DFT results

Within r2SCAN, Cl on O's site in amorphous In-Zn oxide (In:Zn = 1:5) (at an O site originally bonded to Zn at 1.94 Å, Zn at 1.94 Å, Zn at 2.03 Å, Zn at 2.14 Å, Fermi level at the conduction band minimum, against ½Cl2 and ½O2) (remark: a learned potential made the glass; not checked against measurements; one site in one model; includes a lasting rearrangement of the glass) is found to have an energy required to form the defect in charge state +1 of 0.35 eV.

Within r2SCAN+rVV10//rev-vdW-DF2, Hf(N(CH3)2)4(NH3) on Hf/N-terminated HfN(100) (remark: the same calculation in rev-vdW-DF2 missed its lab check) is found to have a formation energy ΔEf with respect to solid hafnium and gaseous CH4, NH3 and H2 of 2.37 eV.

N on O's site near the interface of amorphous HfO2 on amorphous InGa3Zn2O8 (1.5 Å into the amorphous InGa3Zn2O8 from interface 1, at a site bonded to 2 Ga + 1 Hf, Fermi level at the VBM of amorphous InGa3Zn2O8, against N2 molecules and O2 molecules) was studied in HISS (remark: one site in one model; includes a wider rearrangement of the stack; not converged with the cell's size; its depth differs with its charge; not checked against measurements), where its formation energy of the +5 charge state equals -11.59 eV and its formation energy of the +4 charge state equals -8.66 eV.

CH3O on the TMM-covered Ru(10-15) surface (2.2 TMM nm⁻²) (1.35 nm² cell, tmm: trimethylenemethane) was studied in r2SCAN+rVV10//rev-vdW-DF2 (remark: the same calculation in rev-vdW-DF2 missed its lab check on clean surfaces; the layer rearranges into a lower form than its reference; the search may have missed a lower arrangement of the layer), where its formation energy relative to CH4(g), H2O(g) and H2(g) equals 0.15 eV and its adsorption energy relative to that on the clean surface (positive = destabilized) equals 0.20 eV.

N-on-O substitution close to the Al2O3/Al0.25Ga0.75N(0001) heterointerface (1.7 Å into the amorphous Al2O3 from interface 2, the N face, (000-1), of Al0.25Ga0.75N against Al2O3, at a site bonded to 3 Al, Fermi level at the VBM of Al0.25Ga0.75N, against N2 molecules and O2 molecules) was studied in HSE06 (remark: one site in one model; not checked against measurements), where its formation energy of the +1 charge state equals 4.74 eV and its formation energy of the 0 charge state equals 5.19 eV.

an interstitial C defect in the near-interface region of a SiO2/4H-SiC(1-100) stack (0.9 Å into the 4H-SiC from interface 1, bonded to 3 C at charge +2, bonded to 3 C + 1 Si at charge -2, Fermi level at the VBM of 4H-SiC, against graphite) was studied in HSE06 (remark: one site in one model; includes a wider rearrangement of the stack; the defect moves or rebonds away from this site; not checked against measurements), where its formation energy of the +1 charge state equals 1.82 eV, its formation energy of the 0 charge state equals 3.41 eV, its formation energy of the -1 charge state equals 6.34 eV and its formation energy of the -2 charge state equals 9.76 eV.

Al(N(CH3)2)(hfac) adsorbed on Al/Cu-terminated η2-CuAl(001) (axes b < c < a) (hfac: hexafluoroacetylacetonate) was studied in RPBE//rev-vdW-DF2 (remark: the same calculation in rev-vdW-DF2 missed its lab check), where its E_f relative to solid Al and gas-phase CH4, NH3, H2O, HF and H2 molecules equals 10.91 eV.

a missing oxygen atom near the interface of o-Hf0.5Zr0.5O2(100) on a-Al2O3 (0.1 Å into the amorphous Al2O3 from interface 2, at a site bonded to 2 Al + 1 Hf + 1 Zr, Fermi level at the VBM of orthorhombic Hf0.5Zr0.5O2, against O2 molecules) was studied in r2SCAN (remark: one site in one model; not checked against measurements), where its formation energy of the +1 charge state equals 2.67 eV, its formation energy of the 0 charge state equals 6.05 eV and its formation energy of the -1 charge state equals 10.20 eV.

nitrogen substituting for oxygen near the interface of amorphous Al2O3 on amorphous InGa3Zn2O8 (6.3 Å into the amorphous InGa3Zn2O8 from interface 1, at a site bonded to 1 Ga + 2 In + 1 Zn, Fermi level at the VBM of amorphous InGa3Zn2O8, against N2 molecules and O2 molecules) was studied in r2SCAN (remark: one site in one model; includes a wider rearrangement of the stack; a lower state of another sort isn't counted; not converged with the cell's size; an unsure charge correction; not checked against measurements), where its formation energy of the +4 charge state equals -1.13 eV.

interstitial Ga near the interface of amorphous Al2O3 on amorphous InGaZn4O7 (4.6 Å into the amorphous Al2O3 from interface 2, bonded to 4 O at charge +3, bonded to 1 O at charge +1, Fermi level at the VBM of amorphous InGaZn4O7, against α-Ga) was studied in r2SCAN (remark: one site in one model; includes a wider rearrangement of the stack; the defect moves or rebonds away from this site; not converged with the cell's size; its depth differs with its charge; not checked against measurements), where its formation energy of the +3 charge state equals -6.02 eV.

Within optB88-vdW//rev-vdW-DF2, the CH2NCH adsorbate on Pt(111) (remark: the same calculation in rev-vdW-DF2 missed its lab check) is found to have a formation energy relative to CH4(g), NH3(g) and H2(g) of 2.37 eV.

Within HSE06, interstitial fluorine in amorphous indium gallium zinc oxide (In:Ga:Zn = 1:2:1) (site where it relaxes to a fluoride ion in charge state -1, d(F–Zn) = 1.97, 2.10 Å, d(F–Ga) = 1.99 Å, EF = E_CBM, μ_F = ½E(F2)) (remark: a learned potential made the glass; not checked against measurements; one site in one model) is found to have an energy required to form the defect in charge state -1 of -3.19 eV.